## trigonal GeSSe [P3m1]
r²SCAN+rVV10 results
remark: without LO-TO splitting
ω_max(Γ): 363 cm-1